Calculated properties

## Fm-3m TiN (100) contact on Fm-3m KCl (100)
r²SCAN+rVV10 with HSE06 band edges results
remark: this method failed a lab check: a barrier's change between two metals on one substrate
Schottky barrier to the conduction band: 1.66 eV
Schottky barrier to the valence band: 4.94 eV

## Na on GaAs(001)
r²SCAN with HSE06 band edges results
remark: this method failed a lab check: a barrier's change between two contacts on one III–V crystal; this method failed a lab check: a barrier's change between two nitrides or other such compounds on Si or Ge
Schottky barrier to the conduction band: 0.475 eV
Schottky barrier to the valence band: 0.751 eV